First-principles data

Task: estimate the r2SCAN+D3(BJ) result for the antifluorite Be2B (111) surface (film 13.2 angstroms in thickness).
Answer: density of states within about 0.2 eV of the Fermi level 0.355 states/eV per atom

Q: What does LDA give for orthorhombic SnGe (Pmma)?
A: The density of states within about 0.2 eV of the Fermi level is 0.062 states/eV per atom.

Q: What does PBEsol give for the (100) surface of Zr2N (P42/mnm) (5.4 Å film)?
A: The density of states within about 0.2 eV of the Fermi level is 1.295 states/eV per atom.

Q: What does AM05 give for the dhcp La (0001) surface (P63/mmc) (film 21.2 angstroms in thickness)?
A: The density of states within about 0.2 eV of the Fermi level is 1.328 states/eV per atom.

Q: What does PBE give for the hexagonal NbSi2 (0001) surface (film 4.4 angstroms in thickness)?
A: The density of states within about 0.2 eV of the Fermi level is 0.616 states/eV per atom.

Q: What does PBE give for the tetragonal TaNbN (100) surface (P4/nmm) (film 6.3 angstroms in thickness)?
A: The density of states within about 0.2 eV of the Fermi level is 0.791 states/eV per atom.

Task: estimate the LDA result for a (100)-oriented film of NiGe (thickness of about 8 Å, with substitution of the outermost Ge by Al) (remark: doubtful).
Answer: density of states within about 0.2 eV of the Fermi level 0.578 states/eV per atom

Task: estimate the rVV10 result for the tetragonal HfZrN2 (110) surface (P4/mmm) (film 6.8 angstroms in thickness).
Answer: density of states within about 0.2 eV of the Fermi level 0.391 states/eV per atom

Q: What does revPBE give for the cubic AuSn2 (111) surface (Fm-3m) (film 11.6 angstroms in thickness)?
A: The density of states within about 0.2 eV of the Fermi level is 0.406 states/eV per atom.

Task: estimate the PBEsol result for the orthorhombic BaSr (010) surface (Cmmm) (film 6.7 angstroms in thickness).
Answer: density of states within about 0.2 eV of the Fermi level 1.387 states/eV per atom

Q: What does r²SCAN give for the tetragonal GeSi2C2Sn (100) surface (I-4m2) (film 6.9 angstroms in thickness)?
A: The density of states within about 0.2 eV of the Fermi level is 0.215 states/eV per atom.

Task: estimate the PBEsol result for the L12 Ni3Fe (111) surface (Pm-3m) (film 8.2 angstroms in thickness).
Answer: density of states within about 0.2 eV of the Fermi level 0.861 states/eV per atom, spin polarisation near the Fermi level -69.19 % and largest spin moment on one atom 2.966 μB

Q: What does RPBE give for a (10-10)-oriented film of SnCu (thickness of about 7 Å, with substitution of the outermost Sn by Al)?
A: The density of states within about 0.2 eV of the Fermi level is 0.435 states/eV per atom.

Q: What does PBE give for the (111) surface of bcc Fe (Im-3m) (5.7 Å film)?
A: The density of states within about 0.2 eV of the Fermi level is 1.220 states/eV per atom, the spin polarisation near the Fermi level is -47.17 % and the largest spin moment on one atom is 2.853 μB.

Task: estimate the LDA (VWN) result for tetragonal RuPd4AlI2 (I4/mmm).
Answer: density of states within about 0.2 eV of the Fermi level 0.857 states/eV per atom

Q: What does PW91 give for the (110) surface of IrInBi (F-43m) (4.6 Å film)?
A: The density of states within about 0.2 eV of the Fermi level is 0.636 states/eV per atom.

Q: What does PBE give for the orthorhombic HfTiGe2Si2 (110) surface (F222) (film 8.7 angstroms in thickness)?
A: The density of states within about 0.2 eV of the Fermi level is 0.519 states/eV per atom.

Q: What does PW91 give for a (110) film of CuInAl (about 9 Å thick, with Tl for the outermost In) (remark: doubtful)?
A: The density of states within about 0.2 eV of the Fermi level is 0.469 states/eV per atom.

Q: What does LDA give for the rhombohedral ScTaC2 (11-20) surface (R-3m) (film 9.5 angstroms in thickness)?
A: The density of states within about 0.2 eV of the Fermi level is 0.304 states/eV per atom.

Task: estimate the LDA result for monoclinic VHfS4 (P2/m).
Answer: density of states within about 0.2 eV of the Fermi level 0.606 states/eV per atom and largest spin moment on one atom 0.044 μB

Q: What does PBEsol give for the fcc Ti (111) surface (film 19.0 angstroms in thickness)?
A: The density of states within about 0.2 eV of the Fermi level is 1.828 states/eV per atom.

Task: estimate the WC result for the rutile-type WO2 (001) surface (film 6.8 angstroms in thickness).
Answer: density of states within about 0.2 eV of the Fermi level 0.168 states/eV per atom

Q: What does PBEsol give for the (100) surface of Au3In (Pmmn) (9.4 Å film)?
A: The density of states within about 0.2 eV of the Fermi level is 0.372 states/eV per atom.

Q: What does LDA give for the orthorhombic MgCu2O3 (100) surface (Pmmn) (film 6.0 angstroms in thickness)?
A: The density of states within about 0.2 eV of the Fermi level is 0.760 states/eV per atom.

Q: What does LDA give for tetragonal FeSe (P4/nmm) (remark: doubtful)?
A: The density of states within about 0.2 eV of the Fermi level is 0.747 states/eV per atom and the mean Fermi velocity is 2.503 10⁵ m/s.

Task: estimate the LDA result for alpha-SnO.
Answer: density of states within about 0.2 eV of the Fermi level 0.036 states/eV per atom

Q: What does PBEsol give for cubic CoCu2 (Fm-3m)?
A: The density of states within about 0.2 eV of the Fermi level is 1.732 states/eV per atom, the spin polarisation near the Fermi level is -79.20 % and the largest spin moment on one atom is 1.549 μB.

Q: What does LDA give for the orthorhombic PdNiSi2 (110) surface (Pmm2) (film 4.6 angstroms in thickness)?
A: The density of states within about 0.2 eV of the Fermi level is 0.284 states/eV per atom.

Task: estimate the LDA (VWN) result for a (010)-oriented film of NiTi (thickness of about 10 Å, with substitution of the outermost Ni by Pd).
Answer: density of states within about 0.2 eV of the Fermi level 1.302 states/eV per atom

Q: What does WC give for rock-salt SnAs (Fm-3m)?
A: The density of states within about 0.2 eV of the Fermi level is 0.315 states/eV per atom and the mean Fermi velocity is 15.04 10⁵ m/s.

Task: estimate the PBEsol result for the hexagonal MoRu (11-20) surface (P-6m2) (film 5.5 angstroms in thickness).
Answer: density of states within about 0.2 eV of the Fermi level 1.145 states/eV per atom

Task: estimate the r²SCAN result for the C49 TiSi2 (100) surface (film 7.0 angstroms in thickness).
Answer: density of states within about 0.2 eV of the Fermi level 0.541 states/eV per atom